Simulation summary

ensemble Monte Carlo (on r2SCAN's valleys corrected by HSE06) run on AlVO4 in Cmcm, bands: hse06, direction: fastest, kelvin: 300, field: 100, length: 50 (remark: with couplings borrowed from higher states) finished: electron mobility parallel to the electric field (Monte Carlo) = 5 cm²/Vs
r²SCAN run on ZrP in Fm-3m finished: spin polarization P of the electric current (P < 0 for minority spin) = 0.00 %, min. plasma freq. over all directions = 6.72 eV, plasma frequency maximized over polarization directions = 6.72 eV, product of bulk resistivity and electron mean free path = 9.5 10⁻¹⁶ Ω m², ρ × λ (best axis) = 9.5 10⁻¹⁶ Ω m², (ρλ)_max (worst axis) = 9.5 10⁻¹⁶ Ω m²